formula, space group, case, functional, remark, result
Mg3Pt4Ga, P4/mmm, -, DFT (PBEsol), -, elastic stiffness coefficient c33 180.9 GPa; elastic stiffness coefficient c44 81.68 GPa; Poisson's ratio νH in the Hill approximation 0.324; polycrystalline longitudinal elastic wave velocity vl 4.220 km s⁻¹; transverse acoustic velocity vT in polycrystalline form 2.155 km s⁻¹; Debye temperature from elastic constants 290.2 K
Fe2In, P-3m1, -, LDA+SOC, -, net magnetic moment μ 1.53 μB/atom
ordered SnS0.25Se0.25Te0.5, Cmmm, under an applied pressure of 4 GPa, N12, -, cell volume per atom 26.6 Å^3/atom
Mg2Cd3ZnSe6, P2/m, -, DFT (r2SCAN), doubtful: the gap is so narrow that the bands may be crossed or inverted, calculated lowest direct bandgap 0.888 eV
SrMgZnSb2, Cmc21, -, PET-MAD-S 1.6 (machine-learned potential), -, softest optical mode frequency at q = 0 (negative if unstable) 55.60 cm-1
NiBiF5, C2/c, udud magnetic order, DFT (r2SCAN), -, net magnetic moment μ 0.00 μB/atom
WRu4Co3, Cmm2, under an applied pressure of 1.5 GPa, DFT (PBEsol), -, cell volume per atom 12.4 Å^3/atom
C4H4As8, P2_1/c, under an applied pressure of 8 GPa, DFT (r2SCAN), -, cell volume per atom 14.2 Å^3/atom